Computed values

HSE06 predicts that interstitial H in LiAlGe in F-43m has a (+1/-1) level relative to the valence band maximum of 0.14 eV and a (+1/-1) level's depth below the conduction band minimum of 0.27 eV.

r²SCAN + SOC gives Nb2FeNi9 in P4/mmm an iron orbital moment m_orb for S ∥ c of 0.072 Bohr magnetons and an orbital moment μ_L of Fe for spins parallel to the a axis of 0.068 Bohr magnetons.

r²SCAN shifted to the HSE06 gap predicts that Li2Sr2PuN4 in C2/m has an index of refraction at 589 nm of 2.18.

r2SCAN gives Co8IrS8 in Fm-3m (remark: The state that began with all its spins parallel has lost its moments, and lies 1.9 meV per spin above this order in r2SCAN, which is far less than parallel spins do in the model. So its spins don't follow the model, and none of these values can be relied on) a Curie–Weiss θ of -354 K.